Calculated properties

formula	space group	theory	lowest zone-center optical phonon frequency (negative if imaginary) [cm-1]
C28H12F4N4O2S2	P-1, No. 2	rVV10	51.46
Bi2Sr3S6	R-3m, No. 166	MACE-MPA-0+D3(BJ) (machine-learned potential)	28.23